Computed values

W2Co2CuAl3 (Pmmm) by PET-OMat-S (machine-learned potential) (remark: doubtful: it relaxed to a cell whose proportions differ from the given one's by over 8%) => lowest optical phonon frequency at Γ (imaginary shown as negative) 75.49 cm^-1
ScPO4 (I-4), on the lattice of AlPO4 by MACE-MPA-0 (machine-learned potential) => lowest optical phonon frequency at Γ (imaginary shown as negative) 102.3 cm^-1
InAgAu$_{2}$Sn$_{2}$ (Immm, No. 71) by DFT (PBEsol) => lowest optical phonon frequency at Γ (imaginary shown as negative) 35.86 cm^-1
In$_{7}$BAs$_{8}$ (Pmm2, No. 25) by GFN1-xTB (tight binding) => lowest optical phonon frequency at Γ (imaginary shown as negative) -312.4 cm^-1